At the r²SCAN+rVV10 level, a slab model of the monoclinic HfO2 (-111) surface (P21/c, free-standing, 6 cation layers) (Hf-site Nd doping in the second metal layer, 2 Nd and 1 vacant O site per 44 Å² of film, uncapped) (remark: this method missed its lab check; includes a move of the O vacancy to the surface) shows a segregation energy from the film's middle (negative if favorable) of -0.470 eV per Nd.